NaLaZr2O6 in No. 123 was studied in revTPSS (remark: doubtful), where its harmonic mean of the directional hole effective masses equals 1.409 m_e.

MgGeZnO3 in P3m1 (on the lattice of MgCdZnO3) was studied in DFT-LDA, where its harmonic mean of the directional hole effective masses equals 7.696 m_e.

Within AM05, ordered Mg0.5Cd0.5Ga2O4 in No. 216 (remark: doubtful) is found to have a harmonic mean of the directional hole effective masses of 3.175 m_e.

Al6N5P in No. 8 was studied in DFT (PBE) (remark: doubtful), where its harmonic mean of the directional hole effective masses equals 0.406 m_e.